Computed values

Si solute atom in the [001]-tilt Σ5 (210) symmetric grain boundary of bcc W, solute at the W site with the most free volume, 1 atom per 0.90 nm² / r2SCAN meta-GGA (remark: this method missed its lab check) / ΔE_seg (bulk W substitutional reference, negative = exothermic segregation): -0.10 eV